Calculated properties

formula; case; theory; remark; log₁₀ of the desorption rate coefficient in s⁻¹ at 200 °C; log₁₀ of the desorption rate coefficient in s⁻¹ at 300 °C; log₁₀ of the desorption rate coefficient in s⁻¹ at 400 °C
AlH3 adsorbed on the (100) facet of RuAl with Al as the terminating layer; -; detailed balance with unit sticking on rev-vdW-DF2; this method missed its lab check on binding energies; -7.9; -3.6; -0.6
MoO2I2 adsorbed on the Mo(111) surface; -; detailed balance with unit sticking on r2SCAN+rVV10//rev-vdW-DF2; "the same calculation in rev-vdW-DF2 missed its lab check on binding energies; a bond is so stretched that an adsorbate may be little more than its pieces; some starts fell apart, so it may be short-lived"; -66.3; -51.6; -41.2
SiH3I adsorbed on the (110) facet of Mo3Si with Si as the terminating layer; -; detailed balance with unit sticking on optB88-vdW//rev-vdW-DF2; "the same calculation in rev-vdW-DF2 missed its lab check on binding energies; some starts fell apart, so it may be short-lived"; 0.6; 3.4; 5.4
AlCpCl2 adsorbed on Al-terminated θ-CuAl2(001); -; detailed balance with unit sticking on optB88-vdW//rev-vdW-DF2; the same calculation in rev-vdW-DF2 missed its lab check on binding energies; -2.8; 0.5; 2.9
N2 adsorbed on Ir(211); -; detailed balance with unit sticking on rev-vdW-DF2; this method missed its lab check on binding energies; 5.4; 7.0; 8.2
SiF(CH3)3 adsorbed on the Ru(0001) surface; -; detailed balance with unit sticking on optB88-vdW//rev-vdW-DF2; the same calculation in rev-vdW-DF2 missed its lab check on binding energies; 10.1; 11.0; 11.6
MoOBr adsorbed on Si-terminated tetragonal MoSi2(112); -; detailed balance with unit sticking on RPBE//rev-vdW-DF2; the same calculation in rev-vdW-DF2 missed its lab check on binding energies; -29.4; -21.0; -15.2
HCHO adsorbed on Al-terminated Al3Ta(110); -; detailed balance with unit sticking on r2SCAN+rVV10//rev-vdW-DF2; the same calculation in rev-vdW-DF2 missed its lab check on binding energies; -0.3; 2.8; 4.9
atomic chlorine adsorbed on TiN(100) exposing both N and Ti atoms; -; detailed balance with unit sticking on r2SCAN+rVV10//rev-vdW-DF2; the same calculation in rev-vdW-DF2 missed its lab check on binding energies; -30.2; -22.5; -17.1
Rh(hfac)(CO)2 adsorbed on Rh(211); hfac: hexafluoroacetylacetonate; detailed balance with unit sticking on optB88-vdW//rev-vdW-DF2; the same calculation in rev-vdW-DF2 missed its lab check on binding energies; -23.9; -16.7; -11.6
CO adsorbed on the (10-12) facet of TaSi2 with Si as the terminating layer; -; detailed balance with unit sticking on r2SCAN+rVV10//rev-vdW-DF2; the same calculation in rev-vdW-DF2 missed its lab check on binding energies; 0.5; 3.1; 4.9
MoF6 adsorbed on the (110) facet of Mo5Si3 with Si as the terminating layer; -; detailed balance with unit sticking on RPBE//rev-vdW-DF2; the same calculation in rev-vdW-DF2 missed its lab check on binding energies; 7.4; 8.8; 9.6
Al(CH3CH(CH2)CH3)F2 adsorbed on Al-terminated Al3Ti(110); -; detailed balance with unit sticking on RPBE//rev-vdW-DF2; the same calculation in rev-vdW-DF2 missed its lab check on binding energies; 7.3; 9.1; 10.4
AlCl2I adsorbed on Al/Ir-terminated IrAl(110); -; detailed balance with unit sticking on RPBE//rev-vdW-DF2; the same calculation in rev-vdW-DF2 missed its lab check on binding energies; 1.1; 3.9; 5.8
(CH3)3CNH2 adsorbed on the W(110) surface; -; detailed balance with unit sticking on optB88-vdW//rev-vdW-DF2; the same calculation in rev-vdW-DF2 missed its lab check on binding energies; 2.2; 4.7; 6.5
cyclo-CH2CH2CH2CH2CH2CH2 adsorption structure on Cu(111); -; detailed balance with unit sticking on rev-vdW-DF2; this method missed its lab check on binding energies; 10.0; 10.8; 11.4
SiF4 on Co/Si-terminated CoSi(100); -; detailed balance with unit sticking on r2SCAN+rVV10//rev-vdW-DF2; "the same calculation in rev-vdW-DF2 missed its lab check on binding energies; the slab's lower magnetic state isn't used"; 11.8; 12.2; 12.5
TiCpCl3 adsorbed on Si-terminated C49-TiSi2(021) (axes a < c < b); -; detailed balance with unit sticking on rev-vdW-DF2; this method missed its lab check on binding energies; 12.5; 13.3; 13.8
RuI3 adsorbed on Ru/Si-terminated CsCl-type RuSi(110); -; detailed balance with unit sticking on r2SCAN+rVV10//rev-vdW-DF2; the same calculation in rev-vdW-DF2 missed its lab check on binding energies; -37.8; -27.9; -20.9
O2 on Al/Sc-terminated Al3Sc(111); -; detailed balance with unit sticking on r2SCAN+rVV10//rev-vdW-DF2; "the same calculation in rev-vdW-DF2 missed its lab check on binding energies; some starts fell apart, so it may be short-lived"; -21.9; -15.3; -10.6
SiH3F adsorbed on the (111) facet of CoSi2 with Si as the terminating layer; -; detailed balance with unit sticking on optB88-vdW//rev-vdW-DF2; the same calculation in rev-vdW-DF2 missed its lab check on binding energies; 12.0; 12.3; 12.6
Al(CH3CH(CH2)CH3)2F surface species on the Al-terminated (110) facet of γ-phase TiAl; -; detailed balance with unit sticking on r2SCAN+rVV10//rev-vdW-DF2; "the same calculation in rev-vdW-DF2 missed its lab check on binding energies; the slab's lower magnetic state isn't used"; -1.0; 2.4; 4.9
PH3 adsorbed on Ni/Si-terminated NiSi(010) (axes b < a < c); -; detailed balance with unit sticking on rev-vdW-DF2; this method missed its lab check on binding energies; 5.8; 7.4; 8.6
AlF3 adsorbed on Al/Rh-terminated RhAl(110); -; detailed balance with unit sticking on r2SCAN+rVV10//rev-vdW-DF2; the same calculation in rev-vdW-DF2 missed its lab check on binding energies; -6.8; -2.8; 0.1
C2H2/HfSi(210) (Si termination, lattice parameters b < c < a); -; detailed balance with unit sticking on rev-vdW-DF2; this method missed its lab check on binding energies; -8.0; -3.6; -0.6